rev-vdW-DF2 run on *W(CH2)(CH3) → *W(CH3) + *CH2 on the Si-terminated (112) facet of tetragonal-phase WSi2 finished: stretched W-C bond length in the TS geometry (bond breaking) = 3.41 Å, magnitude of the TS imaginary frequency with the slab atoms held fixed = 182 cm^-1, total net Bader charge of the adsorbed species in the TS geometry = -0.78 e, zero-point energy correction to the forward activation energy = -0.05 eV
rev-vdW-DF2 run on on W(110), the step W(CH3C(CH2)(CH3)N)(a) → W(a) + CH3C(CH2)(CH3)N(a) (remark: the saddle is mainly another motion than the bond's breaking) finished: stretched W-C bond length in the TS geometry (bond breaking) = 2.58 Å, magnitude of the TS imaginary frequency with the slab atoms held fixed = 73 cm^-1, total net Bader charge of the adsorbed species in the TS geometry = -1.37 e, zero-point energy correction to the forward activation energy = 0.00 eV